delafossite silver indium oxide (R3̄m), -2.4% uniaxial strain parallel to [11̄00] by PBEsol -> wavenumber of the lowest-lying optical phonon at the Brillouin zone centre (negative if imaginary) 82.42 1/cm
CuGa₃As₂Te₂ (P4̄m2) by PBEsol -> wavenumber of the lowest-lying optical phonon at the Brillouin zone centre (negative if imaginary) 47.76 1/cm
ScNiCuZn (F-43m) by PBEsol -> wavenumber of the lowest-lying optical phonon at the Brillouin zone centre (negative if imaginary) 120.1 1/cm, λep 0.603, electron mean free path at 300 K 3.911 nm
MgCdHg₂S₄ (magnesium cadmium mercury sulfide) (Cm) by PBEsol -> wavenumber of the lowest-lying optical phonon at the Brillouin zone centre (negative if imaginary) 26.17 1/cm
Ba2CoSi (R3m) by PBEsol -> wavenumber of the lowest-lying optical phonon at the Brillouin zone centre (negative if imaginary) 52.20 1/cm
tantalum diboride (Pmmn) by MACE-MPA-0 (machine-learned potential) -> wavenumber of the lowest-lying optical phonon at the Brillouin zone centre (negative if imaginary) 127.2 1/cm
TiBiS₂ (titanium bismuth sulfide) (P6̄m2), [112̄0], [0001] shear strain component = +1.8% by PET-OMat-S (machine-learned potential) -> wavenumber of the lowest-lying optical phonon at the Brillouin zone centre (negative if imaginary) 45.30 1/cm
InGaPSb (Pmm2) by r2SCAN -> wavenumber of the lowest-lying optical phonon at the Brillouin zone centre (negative if imaginary) 33.58 1/cm
CdPb₂SnTe₄ (cadmium lead tin telluride) (P2/m) by PET-MAD-S 1.6 (machine-learned potential) -> wavenumber of the lowest-lying optical phonon at the Brillouin zone centre (negative if imaginary) 14.63 1/cm
SbSO (I4/mmm), +2% uniaxial strain parallel to [110] by AM05 -> wavenumber of the lowest-lying optical phonon at the Brillouin zone centre (negative if imaginary) 10.66 1/cm
intermetallic RuCu₂Ag (P3m1) by r2SCAN -> wavenumber of the lowest-lying optical phonon at the Brillouin zone centre (negative if imaginary) 60.32 1/cm
MgGa₂Te₄ (magnesium gallium telluride) (R3̄m) by HSE06+D3(BJ) -> wavenumber of the lowest-lying optical phonon at the Brillouin zone centre (negative if imaginary) 28.27 1/cm